Computed values

crystal  symmetry  method  heat of formation [eV per atom]
ZnCN2  I-42d  r2SCAN+rVV10  -0.17
CuNi3O  Pm-3m, No. 221  DFT-r2SCAN  -0.15
Si2AsPCl2  P3  DFT-r2SCAN  -0.65
AuO3V  Pnna, No. 52  r2SCAN+U  -1.55
B3C3LiMg  P6_322, No. 182  r2SCAN+rVV10  -0.28
Cu2O3Si  P4_1, No. 76  DFT-HSE06  -1.67
BrI3Ta  C2/m, No. 12  DFT-HSE06  -0.65
Mg2Be3(PO4)3(OH)·6H2O  P6_3, No. 173  DFT-r2SCAN  -1.96
HgSe18Sn9  R3m, No. 160  r2SCAN+rVV10  -0.40
B2HfO6Sr  R-3c, No. 167  r2SCAN+rVV10  -3.24
B6ErHoRe  Pbam, No. 55  r2SCAN+rVV10  -0.76
Ir2Rh  P-3m1, No. 164  DFT-r2SCAN  -0.02
CdCsScSe3  Cmcm, No. 63  DFT-r2SCAN  -1.47
Co15LuS32Zn8  R-3m, No. 166  HSEsol  -0.76
Sr16Bi8Sc6InRhO48  P-1  r2SCANh  -2.51
V14SiCH3Se28  P3, No. 143  r2SCAN+rVV10  -0.76